DFT results

| Crystal | Space group | Theory | Result | observed |
|---|---|---|---|---|
| BaNbB4 | No. 191 | GGA-PBEsol | density 6.525 g/cm³; mean distance to the nearest neighbour 2.120 Å; lattice constant a 3.125 Å; lattice constant c 8.230 Å; mean distance from the Ba site to its 12 nearest neighbours 3.065 Å | - |
| Hf3Te2Se | No. 12 | r2SCAN+D3(BJ) | density 10.30 g/cm³; mean distance to the nearest neighbour 2.788 Å; lattice constant a 15.43 Å; lattice constant b 5.139 Å; β of the conventional cell 90.26 °; mean distance from the Hf site to its 9 nearest neighbours 2.984 Å | - |
| SrIr2SiGe | No. 107 | GGA-PBEsol | density 10.58 g/cm³; mean distance to the nearest neighbour 2.560 Å; lattice constant a 4.138 Å; lattice constant c 10.50 Å; mean distance from the Ir site to its 4 nearest neighbours 2.426 Å | - |
| Ca2SbPO6 | No. 63 | r²SCAN | density 3.598 g/cm³; mean distance to the nearest neighbour 1.835 Å; lattice constant a 8.870 Å; lattice constant b 12.62 Å; lattice constant c 5.426 Å; mean distance from the Ca site to its 5 nearest neighbours 2.321 Å | - |
| PtAl4Ge | No. 123 | r²SCAN | density 5.843 g/cm³; mean distance to the nearest neighbour 2.554 Å; lattice constant a 4.269 Å; lattice constant c 5.857 Å; mean distance from the Ge site to its 8 nearest neighbours 2.643 Å | - |
| In5GaP3Sb3 | P3m1 | r²SCAN | density 5.194 g/cm³; mean distance to the nearest neighbour 2.614 Å; lattice constant a 4.354 Å; lattice constant c 21.46 Å; mean distance from the P site to its 4 nearest neighbours 2.585 Å | - |
| Cs4Ca4AsPSb2 | No. 40 | r²SCAN | density 3.590 g/cm³; mean distance to the nearest neighbour 3.278 Å; lattice constant a 10.61 Å; lattice constant b 10.61 Å; lattice constant c 17.13 Å | - |
| LiCd2GaSe3S | Cc | HSE06 | density 4.682 g/cm³; mean distance to the nearest neighbour 2.436 Å; lattice constant a 12.04 Å; lattice constant b 8.199 Å; lattice constant c 8.199 Å; β of the conventional cell 90.16 ° | - |
| CoGeSi | No. 194 | GGA-PBEsol | density 6.246 g/cm³; mean distance to the nearest neighbour 2.375 Å; lattice constant a 3.764 Å; lattice constant c 6.918 Å; mean distance from the Ge site to its 14 nearest neighbours 2.875 Å | - |
| Ba2IrRhBi2F2 | P-4m2 | r²SCAN | density 9.046 g/cm³; mean distance to the nearest neighbour 2.683 Å; lattice constant a 4.549 Å; lattice constant c 9.100 Å; mean distance from the Bi site to its 4 nearest neighbours 2.691 Å | - |
| SrCo3O4 | P4/mmm | r²SCAN | density 5.053 g/cm³; mean distance to the nearest neighbour 2.043 Å; lattice constant a 5.546 Å; lattice constant c 3.509 Å; mean distance from the Co site to its 4 nearest neighbours 1.959 Å | - |
| lanthanum ferrite | No. 99 | r2SCAN+rVV10 | density 6.753 g/cm³; mean distance to the nearest neighbour 2.069 Å; lattice constant a 3.893 Å; lattice constant c 3.938 Å; mean distance from the La site to its 4 nearest neighbours 2.613 Å | LaFeO3 (perovskite, Pnma): density = 6.631 g/cm³ (from unit-cell volume) |